{"formula": "Pb2Zn3S5", "sg": "R3m, rhombohedral", "case": "at p = 3 GPa", "xc": "BEEF-vdW", "directional harmonic mean hole mass ⟨1/mh*⟩⁻¹ [m0]": 0.648}
{"formula": "KInCl3", "sg": "R-3, rhombohedral", "xc": "N12", "directional harmonic mean hole mass ⟨1/mh*⟩⁻¹ [m0]": 1.608, "isotropic shear modulus μ (Hill approximation) [GPa]": 4.67, "polycrystalline Young's modulus (Hill) [GPa]": 12.76, "c11 [GPa]": 24.51, "c12 [GPa]": 15.69}
{"formula": "SrSnO3 (strontium tin oxide)", "sg": "Imma, orthorhombic", "case": "-1% isotropic strain within the (100) plane", "xc": "PBEsol", "remark": "doubtful", "directional harmonic mean hole mass ⟨1/mh*⟩⁻¹ [m0]": 1.637}
{"formula": "Hf2SnSSe5", "sg": "P3m1, trigonal", "case": "+1% isotropic strain within the (0001) plane", "xc": "r2SCAN+rVV10", "directional harmonic mean hole mass ⟨1/mh*⟩⁻¹ [m0]": 0.303}
{"formula": "Ba2GeO2S2", "sg": "P21/m, monoclinic", "xc": "r2SCAN", "remark": "doubtful", "directional harmonic mean hole mass ⟨1/mh*⟩⁻¹ [m0]": 1.097}
{"formula": "AgSbS2 (silver antimony disulfide)", "sg": "Pnma, orthorhombic", "case": "+1% biaxial strain parallel to (010), zero out-of-plane strain", "xc": "PBEsol", "directional harmonic mean hole mass ⟨1/mh*⟩⁻¹ [m0]": 1.549, "E(ε) − E(0) [meV atom⁻¹]": 1.235, "mean biaxial stress (tension positive) [GPa]": 0.916}
{"formula": "R-diniobium pentoxide", "case": "-1% isotropic strain within the (010) plane", "xc": "LAK", "directional harmonic mean hole mass ⟨1/mh*⟩⁻¹ [m0]": 1.937}
{"formula": "CuCN (copper cyanide)", "sg": "P6mm, hexagonal", "xc": "LDA", "directional harmonic mean hole mass ⟨1/mh*⟩⁻¹ [m0]": 2.554}
{"formula": "Cu2InAlO4", "sg": "P2/m, monoclinic", "case": "-1% isotropic strain within the (100) plane", "xc": "PBEsol+U", "remark": "doubtful", "directional harmonic mean hole mass ⟨1/mh*⟩⁻¹ [m0]": 1.287}
{"formula": "MgSn2ZnO4", "sg": "Pmm2, orthorhombic", "xc": "HLE16", "directional harmonic mean hole mass ⟨1/mh*⟩⁻¹ [m0]": 0.964}
{"formula": "Tl4MnSnF12", "sg": "R-3m, rhombohedral", "xc": "optB88-vdW", "directional harmonic mean hole mass ⟨1/mh*⟩⁻¹ [m0]": 2.230, "max. atomic spin moment ms [μ_B]": 2.638}
{"formula": "C2HCl5", "sg": "Pnma, orthorhombic", "case": "+0.8% [001] uniaxial strain", "xc": "rVV10", "directional harmonic mean hole mass ⟨1/mh*⟩⁻¹ [m0]": 3.149, "E(ε) − E(0) [meV atom⁻¹]": 0.036, "axial stress under uniaxial loading (tensile positive) [GPa]": 0.055}
{"formula": "Mg2SiGeO6", "sg": "P1, triclinic", "case": "+1.5% [001] uniaxial strain", "xc": "PBEsol", "remark": "doubtful: it relaxed to a cell whose proportions differ from the given one's by over 8%", "directional harmonic mean hole mass ⟨1/mh*⟩⁻¹ [m0]": 1.481, "E(ε) − E(0) [meV atom⁻¹]": 0.646, "axial stress under uniaxial loading (tensile positive) [GPa]": 1.155}
{"formula": "Cd2Zn4S3Se3", "sg": "P3m1, trigonal", "xc": "PBEsol", "directional harmonic mean hole mass ⟨1/mh*⟩⁻¹ [m0]": 0.316, "isotropic shear modulus μ (Hill approximation) [GPa]": 24.40, "polycrystalline Young's modulus (Hill) [GPa]": 64.97, "c11 [GPa]": 95.24, "c12 [GPa]": 47.77}
{"formula": "C4H10F4GeS2", "sg": "P21/c", "case": "at 6 GPa", "xc": "MS0", "remark": "doubtful", "directional harmonic mean hole mass ⟨1/mh*⟩⁻¹ [m0]": 6.425}
{"formula": "C54H58Si2", "sg": "P-1, triclinic", "xc": "HSE06+D3(BJ)", "remark": "doubtful", "directional harmonic mean hole mass ⟨1/mh*⟩⁻¹ [m0]": 1.564}
{"formula": "La5V2O12", "sg": "C2/m, monoclinic", "case": "in the ferromagnetic phase", "xc": "PBEsol", "directional harmonic mean hole mass ⟨1/mh*⟩⁻¹ [m0]": 2.653, "max. atomic spin moment ms [μ_B]": 0.376}
{"formula": "C2HgN2Se2", "sg": "P21/c, monoclinic", "case": "-2% [010] uniaxial strain", "xc": "r2SCAN+D3(BJ)", "remark": "doubtful", "directional harmonic mean hole mass ⟨1/mh*⟩⁻¹ [m0]": 1.185}
{"formula": "Cs3ScF6 (tricesium hexafluoroscandate)", "sg": "Fm-3m, cubic", "xc": "PBEsol", "remark": "doubtful", "directional harmonic mean hole mass ⟨1/mh*⟩⁻¹ [m0]": 1.785}
{"formula": "LaLuCl2Br4", "sg": "C2, monoclinic", "xc": "optB88-vdW", "directional harmonic mean hole mass ⟨1/mh*⟩⁻¹ [m0]": 1.481}
{"formula": "SrSiVSbO8", "sg": "P3", "xc": "r2SCAN", "remark": "doubtful", "directional harmonic mean hole mass ⟨1/mh*⟩⁻¹ [m0]": 3.002}
{"formula": "Ba2SrTi3O9", "sg": "Cm", "case": "+3% shear strain between [001] and [100]", "xc": "optB88-vdW", "remark": "doubtful", "directional harmonic mean hole mass ⟨1/mh*⟩⁻¹ [m0]": 1.373}
{"formula": "LiZn2SbSe4", "sg": "I-42m, tetragonal", "xc": "r2SCAN", "directional harmonic mean hole mass ⟨1/mh*⟩⁻¹ [m0]": 0.735}
{"formula": "CdBe3S3Se", "sg": "Amm2, orthorhombic", "xc": "r2SCAN", "directional harmonic mean hole mass ⟨1/mh*⟩⁻¹ [m0]": 0.493}
{"formula": "AuGaSe2", "sg": "Ibam", "xc": "SCAN", "remark": "doubtful", "directional harmonic mean hole mass ⟨1/mh*⟩⁻¹ [m0]": 0.749}
{"formula": "SnSiO4", "sg": "R3m, rhombohedral", "xc": "r2SCAN", "directional harmonic mean hole mass ⟨1/mh*⟩⁻¹ [m0]": 3.086}
{"formula": "Na2AgTlF6", "sg": "R3, rhombohedral", "case": "at p = 2.5 GPa", "xc": "HSE06", "remark": "doubtful", "directional harmonic mean hole mass ⟨1/mh*⟩⁻¹ [m0]": 6.864}
{"formula": "Mg2Cd2TeSe3", "sg": "Cm, monoclinic", "xc": "PBEsol", "remark": "doubtful", "directional harmonic mean hole mass ⟨1/mh*⟩⁻¹ [m0]": 0.617}
{"formula": "C51H33Cl3O4S4", "sg": "P1, triclinic", "case": "at p = 2 GPa", "xc": "r2SCAN+D3(BJ)", "remark": "doubtful: the cell isn't fully relaxed", "directional harmonic mean hole mass ⟨1/mh*⟩⁻¹ [m0]": 3.827}
{"formula": "C2H6S2", "sg": "P212121, orthorhombic", "case": "+1.5% shear, axes [100] and [010]", "xc": "r2SCAN+D3(BJ)", "directional harmonic mean hole mass ⟨1/mh*⟩⁻¹ [m0]": 3.663, "E(ε) − E(0) [meV atom⁻¹]": 0.126, "τ [GPa]": 0.084}
{"formula": "TeAsI", "sg": "P21/m", "case": "+2.4% biaxial strain in the (100) plane, other dimensions held", "xc": "PBEsol+D3(BJ)", "directional harmonic mean hole mass ⟨1/mh*⟩⁻¹ [m0]": 0.973}
{"formula": "LuSiO", "sg": "R-3m, rhombohedral", "xc": "PBEsol", "directional harmonic mean hole mass ⟨1/mh*⟩⁻¹ [m0]": 0.544}